{"compound": "orthorhombic Ba6Au3Sb2As", "space_group": "Immm", "method": "PET-OMat-S (machine-learned potential)", "shear modulus (Hill average) [GPa]": 14.75, "Young's modulus (Hill average) [GPa]": 38.23, "highest zone-centre vibration of the computed cell [cm⁻¹]": 106.2, "energy of mixing from Ba2AuSb and Ba2AuAs in the Fm-3m structure [meV/atom]": 0.149, "Poisson's ratio (Hill average)": 0.296, "longitudinal speed of sound in a polycrystal [km/s]": 2.725}
{"compound": "(11-20) trigonal Sn3SeTe2 surface", "space_group": "P-3m1", "system": "slab thickness = 4.4 Å", "method": "N12-SX", "calculated smallest direct gap [eV]": 1.696}
{"compound": "hexagonal BaNiO3", "space_group": "P63mc", "system": "Mo dopant on a Ni site, 1 of 6 replaced", "method": "DFT (PBEsol)", "remark": "doubtful", "substitution energy [eV]": -3.90}
{"compound": "cubic Pd7Au", "space_group": "Fm-3m", "system": "Co dopant on a Pd site (next to 2 Au and 10 Pd), 1 of 28 replaced", "method": "DFT (r2SCAN)", "lattice constant a [Å]": 7.862, "mean distance from the doped site to its 12 nearest neighbours [Å]": 2.743, "change in volume per atom [%]": -0.427}
{"compound": "CaCd2", "space_group": "P63/mmc", "system": "(10-10) surface, 10.3 Å film", "method": "DFT (r2SCAN)", "work function [eV]": 3.17}
{"compound": "rhombohedral Sr2AuAl", "space_group": "R3m", "method": "MS0", "remark": "doubtful", "mean Fermi velocity [10⁵ m/s]": 3.657}
{"compound": "Sc4ZrNi2Bi", "space_group": "Fmmm", "system": "Ag substituting for Bi, 1 in 4", "method": "hybrid DFT (HSE06)", "density of states within about 0.4 eV of the Fermi level [states/eV per atom]": 0.620}
{"compound": "hexagonal NaGeP", "space_group": "P63mc", "method": "DFT (PBEsol)", "volume [Å³/atom]": 21.4}
{"compound": "Hf3NiGe2", "space_group": "Pnma", "system": "(100) surface, 15.9 Å film", "method": "DFT (r2SCAN)", "density of states within about 0.2 eV of the Fermi level [states/eV per atom]": 0.587}
{"compound": "tetragonal Sr2PdIn2Sn4", "space_group": "I4/mmm", "system": "neutral In on the Sn site, calculated in a cell of 36 atoms", "method": "DFT (r2SCAN)", "largest shift of a host atom [Å]": 0.096}
{"compound": "Ba2CoB2O6", "space_group": "C2/m", "system": "(100) surface, 8.3 Å film", "method": "hybrid DFT (HSE06)", "remark": "not the ground state", "surface energy [J/m2]": 0.62}
{"compound": "2H-NbS2", "space_group": "P63/mmc", "system": "In substituting for Nb, 1 in 8", "method": "rVV10", "lattice constant a [Å]": 3.411, "lattice constant c [Å]": 12.03, "mean distance from the doped site to its 6 nearest neighbours [Å]": 2.641, "change in volume per atom [%]": 2.433}
{"compound": "rhombohedral Pt3GaO8", "space_group": "R-3m", "system": "neutral Ga on the Pt site, calculated in a cell of 24 atoms", "method": "HSE06+D3(BJ)", "density of states within about 0.4 eV of the Fermi level [states/eV per atom]": 0.425}
{"compound": "hexagonal BaTiO3", "space_group": "P63/mmc", "method": "hybrid DFT (HSE06)", "calculated widest gap near the Fermi level [eV]": 3.317, "calculated gap between filled and empty levels [eV]": 3.317, "measured": "BaTiO3 (tetragonal, P4mm): band gap = 3.2 eV"}
{"compound": "tetragonal Ba3SiO", "space_group": "I4/mcm", "method": "DFT (r2SCAN)", "volume [Å³/atom]": 30.8}
{"compound": "monoclinic Rh10GeAs4", "space_group": "C2/m", "system": "Ag dopant on a Rh site (site 4 of 5), 1 of 30 replaced", "method": "DFT (r2SCAN)", "substitution energy [eV]": 0.82}
{"compound": "VCuAl", "system": "(001) film, about 8 Å thick", "method": "DFT (PBEsol)", "work function [eV]": 4.57}
{"compound": "hexagonal MgScGa", "space_group": "P-62m", "method": "DFT (r2SCAN)", "density of states within about 0.2 eV of the Fermi level [states/eV per atom]": 0.217}
{"compound": "orthorhombic V2WGe6", "space_group": "C222", "method": "DFT (r2SCAN)", "volume [Å³/atom]": 14.6}
{"compound": "cubic PdCuZn2", "space_group": "Fm-3m", "system": "neutral Zn on the Cu site, calculated in a cell of 32 atoms", "method": "hybrid DFT (HSE06)", "density of states within about 0.4 eV of the Fermi level [states/eV per atom]": 0.240}
{"compound": "(100) low-temperature triclinic IrTe2 surface", "system": "slab thickness = 9.1 Å", "method": "DFT (r2SCAN)", "mean distance to the nearest neighbour [Å]": 2.583, "distance between the film's outermost nuclei [Å]": 8.215, "shortest distance between two atoms [Å]": 2.514}
{"compound": "(001) monoclinic WTiO4 surface", "space_group": "P21", "system": "slab thickness = 5.1 Å", "method": "HISS+SOC", "calculated smallest direct gap [eV]": 1.715}
{"compound": "TaNbO5", "space_group": "C2", "system": "neutral Nb vacancy, 28-atom cell, from the pure elements", "method": "DFT (PBEsol)", "formation energy [eV]": 12.72}
{"compound": "monoclinic Mg2Rh", "space_group": "C2/m", "method": "DFT (r2SCAN)", "lattice constant a [Å]": 4.490, "lattice constant b [Å]": 4.489, "lattice constant c [Å]": 5.487, "density [g/cm³]": 4.981, "mean distance to the nearest neighbour [Å]": 2.664, "mean distance from Rh to its 8 nearest neighbours [Å]": 2.666}
{"compound": "(100) monoclinic Ti4Nb2CN5 surface", "space_group": "C2/m", "system": "slab thickness = 4.5 Å", "method": "r2SCAN+D3(BJ)", "remark": "doubtful: it includes the strain energy of another functional's geometry", "surface energy [J/m2]": 3.25}
{"compound": "(010) monoclinic HfNb2Sn surface", "space_group": "P21/m", "system": "slab thickness = 7.2 Å", "method": "hybrid DFT (HSE06)", "work function [eV]": 3.81}
{"compound": "trigonal TiTa5Al2C4", "space_group": "P3m1", "system": "Ge dopant on an Al site (next to 6 Al and 6 Ta), 1 of 8 replaced", "method": "DFT (r2SCAN)", "lattice constant a [Å]": 3.097, "lattice constant c [Å]": 18.95, "mean distance from the doped site to its 12 nearest neighbours [Å]": 2.959, "change in volume per atom [%]": -0.259}
{"compound": "orthorhombic La2Cu2O5", "space_group": "Pbam", "system": "Zr dopant on a Cu site, 1 of 8 replaced", "method": "optB88-vdW", "density of states within about 0.4 eV of the Fermi level [states/eV per atom]": 0.204}
{"compound": "Ag3Zn3In", "space_group": "P63/m", "system": "neutral Zn-on-Ag antisite, 28-atom cell, from the pure elements", "method": "SG4", "remark": "doubtful: it includes the strain energy of another functional's geometry", "formation energy [eV]": 0.27}
{"compound": "HfVO4", "space_group": "C2/m", "system": "(100) surface, 12.1 Å film", "method": "hybrid DFT (HSE06)", "ionization energy [eV]": 6.51}
{"compound": "(100) orthorhombic CdHg2SSe2 surface", "space_group": "Cmc21", "system": "slab thickness = 12.8 Å", "method": "DFT (PBEsol)", "electron affinity [eV]": 4.83}
{"compound": "ZnMn2SnO6", "space_group": "R3", "method": "DFT (PBEsol)", "largest spin moment on one atom [μB]": 3.723}